O on N's site next to Sc on Al's site in wurtzite AlN (P63mc) (charge 0, spin 1/2, about C1 symmetry, nucleus: Al with 4 N at 1.87 to 1.90 Å, 5.28 Å from the atom with the most spin) was studied in DFT-HSE06 (remark: the isotropic part lacks core polarization), where its isotropic ²⁷Al hyperfine coupling a equals 29.5 MHz and its axial ²⁷Al hyperfine coupling b (A∥ = a + 2b) equals 1.47 MHz.
Within DD-PBE0 on HSE06 geometries, a substitutional Ca impurity at the Al site adjacent to a substitutional Si impurity at the Al site in alpha-Al2O3 (charge +1, spin 1/2, about C1 symmetry, nucleus: Al with 6 O at 1.80 to 2.01 Å, 2.0 Å from the atom with the most spin) (remark: the isotropic part lacks core polarization) is found to have an isotropic ²⁷Al hyperfine coupling a of -15.9 MHz and an axial ²⁷Al hyperfine coupling b (A∥ = a + 2b) of 0.52 MHz.